First-principles data

Compound, Symmetry, System, Functional, Remark, "Energy relative to r2SCAN's most stable site (C next to 5 Ta, host N displaced off the lattice sites), without zero-point energy [eV]"
hexagonal tantalum nitride, No. 189, "point defect Cᵢ, another low site, C takes a site of N and pushes that atom out, C next to 5 Ta, host N displaced off the lattice sites, 0.02 Å from the nearest ideal N site, displaced host atom 3.7 Å away", r2SCAN, "not checked against measurements; the lowest interstitial has a host atom off its site, which may take a high barrier to reach", 0.04